According to DFT (PBEsol), GaIn3N2As2 [#8] (ε_biax = +0.5% in the (010) plane) has a minimum optical phonon frequency ω_min at the Γ point (imaginary modes negative) of 43.85 cm-1.